ReSnS2Te2 (Imm2) was studied in r2SCAN meta-GGA, where its theoretical E_gap equals 0.0 eV. Within rev-vdW-DF2, orthorhombic Li5PS4Cl2 (Amm2) (+1.5% axial strain in the [010] direction) is found to have a V/N of 19 Å3/atom.